## diamond cubic Si (space group Fd-3m), Zn on Si's site next to interstitial Fe, charge -1, spin 3/2, about C3v symmetry, nucleus: Si with 4 Si at 2.35 to 2.36 Å, 4.61 Å from the atom with the most spin, mean of 3 alike
PBEsol on HSE06 geometries results
remark: the isotropic part lacks core polarization
isotropic ²⁹Si hyperfine coupling a: -0.10 MHz
axial ²⁹Si hyperfine coupling b (A∥ = a + 2b): -0.42 MHz